1. Cu2O(100) slab with 5.6 bridge-bonded OH per nm² (native Cu oxide model), reaction [C2H3O2]* + Ru(tmm)(CO)3 → [C2H3O2]Ru(tmm)(CO)2* + CO (Ru(tmm)(CO)3 = tricarbonyl(trimethylenemethane)ruthenium) at a full inhibitor layer of acetic acid (bound by AcOH + OH* → C2H3O2* + H2O; 5.6 per nm²), less one molecule per cell,, 1.43 nm² cell: r²SCAN+rVV10 (remark: an unconfirmed saddle) Bader net atomic charge of the reacting O at the saddle point -1.22 e, Bader net atomic charge of the reacting Ru at the saddle point 0.90 e, Bader net atomic charge of the reacting C at the saddle point 1.14 e
2. a-Al2O3 slab with 7.2 surface OH per nm², reaction O-H* + Ru(EtCp)2 → O-Ru(EtCp)* + EtCpH (Ru(EtCp)2 = bis(ethylcyclopentadienyl)ruthenium) at a full inhibitor layer of bis(dimethylamino)dimethylsilane (bound by SiMe2(NMe2)2 + H* → SiC4H12N* + C2H7N; 1.8 per nm²), less one molecule per cell,, 1.11 nm² cell: r²SCAN+rVV10 (remark: an unconfirmed saddle; one patch of a glass that a learned potential made; the slab has a lower form) Bader net atomic charge of the reacting O at the saddle point -1.65 e, Bader net atomic charge of the reacting H at the saddle point 0.17 e, Bader net atomic charge of the reacting Ru at the saddle point 0.78 e, Bader net atomic charge of the reacting C at the saddle point -0.07 e
3. α-cristobalite SiO2 cut along the (101) plane and hydroxylated to 4.9 Q³ Si–OH groups per nm², etch step (*O)Si(CH3)3 + HF(g) + NH3(g) → *OH + NH3(g) + SiF(CH3)3(g) (HF breaking the last Si-O back bond, with NH3 as the proton's relay), 1.63 nm² cell: r²SCAN+rVV10 (remark: other bonds change too; the saddle covers only a later part of the step; charges from the smooth valence density) partial charge (Bader) on the reacting oxygen at the transition state -1.58 e, partial charge (Bader) on the reacting silicon at the transition state 2.93 e, partial charge (Bader) on the reacting fluorine at the transition state -0.87 e, partial charge (Bader) on the reacting nitrogen at the transition state -1.37 e
4. a-HfO2 slab with 6.7 surface OH per nm², reaction Hf(NMe2)4 → HfC8H24N4(H)* (in which the surface's O-H bond parts, with what it took from the surface in brackets; Hf(NMe2)4 = tetrakis(dimethylamido)hafnium) at a full inhibitor layer of benzenethiol (bound by PhSH + OH* → C6H5S* + H2O; 4.2 per nm²), 1.19 nm² cell: r²SCAN+rVV10 (remark: an unconfirmed saddle; one patch of a glass that a learned potential made; other bonds change too) Bader net atomic charge of the reacting O at the saddle point -1.31 e, Bader net atomic charge of the reacting H at the saddle point 0.58 e, Bader net atomic charge of the reacting N at the saddle point -1.20 e
5. hydroxylated m-ZrO2(-111), bridging OH coverage 4.5 nm⁻², reaction O-H* + Ru(EtCp)2 → O-Ru(EtCp)* + EtCpH (Ru(EtCp)2 = bis(ethylcyclopentadienyl)ruthenium) at a full inhibitor layer of ethanol (bound by EtOH + OH* → C2H5O* + H2O; 4.5 per nm²), less one molecule per cell,, 1.33 nm² cell: r²SCAN+rVV10 Bader net atomic charge of the reacting O at the saddle point -1.16 e, Bader net atomic charge of the reacting H at the saddle point 0.35 e, Bader net atomic charge of the reacting Ru at the saddle point 0.85 e, Bader net atomic charge of the reacting C at the saddle point -0.18 e
6. a-TiO2 slab with 4.1 surface OH per nm², reaction O-[C4H12NSi]* + HfCl4 → O-HfCl3* + [C4H12NSi]Cl* at a full inhibitor layer of bis(dimethylamino)dimethylsilane (bound by SiMe2(NMe2)2 + H* → SiC4H12N* + C2H7N; 2.0 per nm²), less one molecule per cell,, 1.46 nm² cell: r²SCAN+rVV10 (remark: one patch of a glass that a learned potential made) Bader net atomic charge of the reacting O at the saddle point -1.32 e, Bader net atomic charge of the reacting Si at the saddle point 2.96 e, Bader net atomic charge of the reacting Hf at the saddle point 2.54 e, Bader net atomic charge of the reacting Cl at the saddle point -0.71 e